DFT results

Task: estimate the DFT-PBEsol result for AgNiCu2 [R-3m].
Answer: ρλ perpendicular to the c-axis 7.306 10⁻¹⁶ Ω m² and product of resistivity and electron mean free path along the c direction 10.75 10⁻¹⁶ Ω m²

Q: What does rev-vdW-DF2 give for PdSe2 [P-3m1] (on the lattice of PdTe2)?
A: The ρλ perpendicular to the c-axis is 19.86 10⁻¹⁶ Ω m² and the product of resistivity and electron mean free path along the c direction is 26.18 10⁻¹⁶ Ω m².

Task: estimate the DFT-PBEsol result for NiAs-type PtPb.
Answer: ρλ perpendicular to the c-axis 8.565 10⁻¹⁶ Ω m² and product of resistivity and electron mean free path along the c direction 14.80 10⁻¹⁶ Ω m²

Task: estimate the rev-vdW-DF2 result for FeSe [P4/nmm] (remark: doubtful).
Answer: ρλ perpendicular to the c-axis 12.07 10⁻¹⁶ Ω m² and product of resistivity and electron mean free path along the c direction 242.5 10⁻¹⁶ Ω m²

Task: estimate the DFT-PBEsol result for MnFe2Co [P3m1].
Answer: ρλ perpendicular to the c-axis 4.652 10⁻¹⁶ Ω m² and product of resistivity and electron mean free path along the c direction 4.604 10⁻¹⁶ Ω m²

Q: What does DFT-PBEsol give for TaRuCoAl [P4mm]?
A: The ρλ perpendicular to the c-axis is 10.05 10⁻¹⁶ Ω m², the product of resistivity and electron mean free path along the c direction is 49.43 10⁻¹⁶ Ω m², the Poisson's ratio from the Hill-averaged bulk and shear moduli is 0.314, the longitudinal wave velocity of the polycrystalline aggregate is 5.606 km/s, the transverse sound velocity vt of the polycrystalline aggregate is 2.920 km/s and the θD from elastic constants is 407.2 K.

Q: What does DFT-PBEsol give for hcp Li [P63/mmc]?
A: The ρλ perpendicular to the c-axis is 9.271 10⁻¹⁶ Ω m² and the product of resistivity and electron mean free path along the c direction is 9.748 10⁻¹⁶ Ω m².

Task: estimate the DFT-PBEsol result for BiAuPdSn [P3m1].
Answer: ρλ perpendicular to the c-axis 9.569 10⁻¹⁶ Ω m² and product of resistivity and electron mean free path along the c direction 13.90 10⁻¹⁶ Ω m²

Task: estimate the PBE+D3(BJ) result for 1T-TaS2 (at 2 GPa).
Answer: ρλ perpendicular to the c-axis 9.695 10⁻¹⁶ Ω m² and product of resistivity and electron mean free path along the c direction 27.98 10⁻¹⁶ Ω m²

Task: estimate the PBE+D3(BJ) result for 1T-TiSe2 [P-3m1].
Answer: ρλ perpendicular to the c-axis 25.14 10⁻¹⁶ Ω m² and product of resistivity and electron mean free path along the c direction 50.23 10⁻¹⁶ Ω m²

Q: What does DFT-PBEsol give for MoCu [P4/nmm] (on the lattice of TiCu)?
A: The ρλ perpendicular to the c-axis is 8.894 10⁻¹⁶ Ω m² and the product of resistivity and electron mean free path along the c direction is 12.18 10⁻¹⁶ Ω m².

Q: What does rev-vdW-DF2 give for hcp Mg [P63/mmc]?
A: The ρλ perpendicular to the c-axis is 9.766 10⁻¹⁶ Ω m² and the product of resistivity and electron mean free path along the c direction is 8.848 10⁻¹⁶ Ω m².

Q: What does DFT-PBEsol give for MoW2 [P-3m1] (on the lattice of TiW2)?
A: The ρλ perpendicular to the c-axis is 7.439 10⁻¹⁶ Ω m² and the product of resistivity and electron mean free path along the c direction is 7.310 10⁻¹⁶ Ω m².

Q: What does DFT-PBE give for AlB2-type TaB2 [P6/mmm] (at 2 GPa)?
A: The ρλ perpendicular to the c-axis is 5.900 10⁻¹⁶ Ω m² and the product of resistivity and electron mean free path along the c direction is 5.578 10⁻¹⁶ Ω m².

Task: estimate the DFT-PBEsol result for D022 TaGa3.
Answer: ρλ perpendicular to the c-axis 40.48 10⁻¹⁶ Ω m² and product of resistivity and electron mean free path along the c direction 32.57 10⁻¹⁶ Ω m²

Q: What does DFT-PBE give for RuRh [P-3m1]?
A: The ρλ perpendicular to the c-axis is 4.526 10⁻¹⁶ Ω m² and the product of resistivity and electron mean free path along the c direction is 6.623 10⁻¹⁶ Ω m².

Q: What does DFT-PBE give for RuNi2Cu [P-6m2]?
A: The ρλ perpendicular to the c-axis is 6.410 10⁻¹⁶ Ω m² and the product of resistivity and electron mean free path along the c direction is 7.559 10⁻¹⁶ Ω m².

Q: What does DFT-PBEsol give for Nb2Si [P-3m1]?
A: The ρλ perpendicular to the c-axis is 10.14 10⁻¹⁶ Ω m² and the product of resistivity and electron mean free path along the c direction is 13.39 10⁻¹⁶ Ω m².

Task: estimate the PBE+D3(BJ) result for NbO2 [R3m].
Answer: ρλ perpendicular to the c-axis 7.648 10⁻¹⁶ Ω m² and product of resistivity and electron mean free path along the c direction 397.5 10⁻¹⁶ Ω m²

Task: estimate the DFT-PBEsol result for RhAl [P3m1].
Answer: ρλ perpendicular to the c-axis 5.885 10⁻¹⁶ Ω m² and product of resistivity and electron mean free path along the c direction 20.06 10⁻¹⁶ Ω m²

Task: estimate the DFT-PBEsol result for TaAl3 [P4/mmm].
Answer: ρλ perpendicular to the c-axis 9.581 10⁻¹⁶ Ω m² and product of resistivity and electron mean free path along the c direction 17.39 10⁻¹⁶ Ω m²

Task: estimate the DFT-PBE result for NiAl3 [I4/mmm].
Answer: ρλ perpendicular to the c-axis 7.171 10⁻¹⁶ Ω m² and product of resistivity and electron mean free path along the c direction 7.843 10⁻¹⁶ Ω m²

Q: What does DFT-PBE give for RhCu [P63/mmc]?
A: The ρλ perpendicular to the c-axis is 5.417 10⁻¹⁶ Ω m² and the product of resistivity and electron mean free path along the c direction is 7.305 10⁻¹⁶ Ω m².

Q: What does DFT-PBE give for δ-WN [P-6m2] (on the lattice of WC)?
A: The ρλ perpendicular to the c-axis is 6.024 10⁻¹⁶ Ω m² and the product of resistivity and electron mean free path along the c direction is 4.995 10⁻¹⁶ Ω m².